compound & space group & functional & energy of formation [eV per atom] \\
\hline
B$_{2}$LaOs$_{2}$ & Fddd, #70 & r2SCAN meta-GGA & -0.52 \\
CrN6H18I7 & C2/m & r2SCAN+U+rVV10 & -0.47 \\